Computed values

Formula, System, Method, Remark, Trap depth E_c − E_t (2+/0) [eV], "Position of the +2/0 charge-state transition below the conduction band bottom, once each charge state has taken any downhill hop [eV]"
an O vacancy in amorphous InGaZnO4, mean over 5 sites with 2 In + 1 Ga + 1 Zn around the O site, HSE06, "a learned potential made the glass; not checked against measurements; the RPA puts such levels lower in energy; some of its traps are shallow in r2SCAN, and may ionise in a larger cell", -0.08, -0.29